Calculated properties

crystal, symmetry, system, method, energy relative to the unstrained cell [meV/atom], "uniaxial stress, positive in tension [GPa]"
Pb4SeTe3, No. 166, -3% strain applied along the [11-20] axis, GGA-PBE, 4.671, -1.450